DFT results

Ba2SrFeO6 in I4/m, (100) surface, 11.8 Å film
functional: hybrid DFT (HSE06)
ionization potential: 4.40 eV

(100)-oriented AlCd$_{2}$AgO$_{4}$ surface in I$\bar{4}$2m, 7.6 Å slab
functional: DFT (r2SCAN)
ionization potential: 6.81 eV